Simulation summary

PtSO4 (P42/m, No. 84) by r2SCAN => gap slope with pressure 34.4 meV/GPa, theoretical gap slope with log volume -0.98 eV, theoretical least direct gap slope with log volume -1.16 eV, hydrostatic bulk modulus 28.6 GPa
Sn12Ca3Sr (P4/mmm, No. 123) by r2SCAN => mean interband ε2 from 800 to 2500 nm 92
SrAu2InAl (I-4m2) by r2SCAN => states at the Fermi level per eV per atom of its element (Sr 4d) 0.56, states at the Fermi level per eV per atom of its element (Au 5d) 0.12, states at the Fermi level per eV per atom of its element (In 5s) 0.056, states at the Fermi level per eV per atom of its element (In 5p) 0.60, states at the Fermi level per eV per atom of its element (Al 3p) 0.61
Ba2Pt6CuSi (R-3m) by r2SCAN (remark: metallic, and in good metals electrons carry most of the heat) => bulk over shear modulus 3.40, longitudinal sound speed 3.72 km/s, transverse sound speed 1.71 km/s, mean sound speed 1.93 km/s, Debye temperature 209 K, minimum lattice thermal conductivity 0.53 W/(m K)
MnNiBi2O6 (R3, No. 146) by r2SCAN+U => electron mass (in the ab plane) 0.69 m_e, electron mass (along c) 0.72 m_e
wurtzite HgS (P63mc, No. 186) by r2SCAN+rVV10 => theoretical band gap with spin-orbit coupling 0.00 eV; vs observed: HgS (cinnabar (alpha), P3121): band gap = 2.1 eV (direct)
ZnCeN2 (R-3m, No. 166) by r2SCAN => distance to the next valence band 0.06 eV
V4CaO10 (Pmm2, No. 25) by r2SCAN+U => bulk modulus 61 GPa
Rb4SiO4 (P-1) by r2SCAN => energy above hull 0.0 meV/atom, cohesive energy 4.26 eV/atom, density 4.00 g/cm³
RhCuAg2Cl6 (P1, No. 1) by r2SCAN+rVV10 => volume 20.9 Å³/atom
AgTa2S4 (P3m1) by r2SCAN+rVV10 => unscreened plasma energy of free electrons 2.53 eV, least unscreened plasma energy over polarisations 0.51 eV, lowest plasmon 0.91 eV, width of clear window above plasmon 0.24 eV, sunlight absorbed by an opaque piece 68 %, daylight through a 10 nm film 61 %
C5H4Cl2Cu3N3 (P21/m, No. 11) by r2SCAN+rVV10 => mean Bader basin volume (Cu) 13.4 Å³, mean Bader basin volume (C) 9.7 Å³, mean Bader basin volume (N) 14.0 Å³, mean Bader basin volume (H) 5.7 Å³, mean Bader basin volume (Cl) 26.2 Å³
Nb3TaHf (Cmcm, No. 63) by r2SCAN => energy of formation 0.06 eV/atom
Ga5PtTi6 (Immm, No. 71) by r2SCAN (remark: metallic, and in good metals electrons carry most of the heat) => bulk over shear modulus 1.90, longitudinal sound speed 5.53 km/s, transverse sound speed 3.08 km/s, mean sound speed 3.43 km/s, Debye temperature 409 K, minimum lattice thermal conductivity 1.0 W/(m K)
Rh2Ca2As (C2/c, No. 15) by r2SCAN => states at the Fermi level 0.19 per eV per atom
Y2CaSe4 (Imma, No. 74) by r2SCAN+rVV10 => mean Bader charge (Ca) 1.50 e, mean Bader charge (Y) 1.96 e, mean Bader charge (Se) -1.36 e